* gas-phase reaction FeI2 → FeI + I: ωB97M(2)//PBE0-D3(BJ) (remark: a ground state's spin is unsure) DH_298 (bond dissociation enthalpy) 319.7 kJ mol⁻¹
* gas-phase reaction BiCl2(NHMe) → BiCl2 + NHMe: ωB97M(2)//PBE0-D3(BJ) (remark: not checked against measurements) DH_298 (bond dissociation enthalpy) 216.4 kJ mol⁻¹